Calculated properties

TASK predicts that nitrogen substituting for oxygen near the interface of amorphous Al2O3 on amorphous InGaZnO4 (6.5 Å into the a-InGaZnO4 from interface 1) (remark: one site in one model; a metastable level in HSE06; the glass itself may hold the carrier; includes a wider rearrangement of the stack; the same calculation in HSE06 missed its lab check) has a +4/+3 trap level above the valence band edge of amorphous InGaZnO4 of 0.06 eV.
r2SCAN predicts that V_O + 2 H near the a-SiO2/a-InGaZnO4 interface (5.6 Å into the a-SiO2 from interface 2) (remark: one site in one model; a metastable level in HSE06; the same calculation in HSE06 missed its lab check) has a +2/0 trap level above the valence band edge of amorphous InGaZnO4 of 0.78 eV.